crystal, space group, functional, average interband contribution to Im(ε) in the 800–2500 nm range
La2Rh2Ga, "Immm, No. 71", r²SCAN, 33
Rh2ZrSn, I4/mmm, r²SCAN, 18